Ba2LaTaO6 [C2/m], hafnium atom occupying a lanthanum lattice site, 1 of 4 replaced by hybrid DFT (HSE06) => calculated gap between filled and empty levels 0.000 eV
NbTe4 (niobium tetratelluride) [C2/c], rhodium atom occupying a niobium lattice site, 1 of 6 replaced by DFT (LDA) => calculated gap between filled and empty levels 0.000 eV
YPd3Se4 [Pm-3n], neutral palladium-on-selenium antisite, 32 atoms per supercell by HISS => calculated gap between filled and empty levels 0.000 eV
MgZn6O7 [R3], neutral zinc vacancy (site 1 of 2), 28 atoms per supercell by DSH => calculated gap between filled and empty levels 1.691 eV, net spin moment of the cell 2 μB, largest spin moment on one atom 0.799 μB
SnSi2Ge3 [P-4m2], bismuth atom occupying a germanium lattice site (site 2 of 4), 1 of 12 replaced by DFT (r2SCAN) => calculated gap between filled and empty levels 0.000 eV
MoSTe [Pnma], nitrogen atom occupying a sulfur lattice site, 1 of 8 replaced by r²SCAN+D3(BJ) (remark: doubtful: the moment doesn't fit the electron count, so bands are partly filled on this k-mesh) => calculated gap between filled and empty levels 0.000 eV
Hf5S4Se4Te2 [Cm], bismuth atom occupying a selenium lattice site (site 3 of 4), 1 of 8 replaced by mBEEF => calculated gap between filled and empty levels 0.000 eV
Zr2Sn3S3Se7 [Cm], neutral sulfur vacancy (next to 1 Sn and 2 Zr), 30 atoms per supercell by DFT (r2SCAN) => calculated gap between filled and empty levels 0.000 eV
In2Al2As3Sb [Pmm2], Se substituting for As (site 3 of 3), 1 in 12 by DFT (PBEsol) => calculated gap between filled and empty levels 0.000 eV
LiLa2RuO6 [C2/m] by AM05 (remark: not the ground state) => calculated gap between filled and empty levels 0.066 eV
HfSn3S6Se2 [Pm], neutral selenium vacancy (site 2 of 2), 24 atoms per supercell by optB86b-vdW => calculated gap between filled and empty levels 0.000 eV
TlCrO2Cl2 [Pmm2], cobalt atom occupying a chromium lattice site, 1 of 4 replaced by rVV10 => calculated gap between filled and empty levels 0.000 eV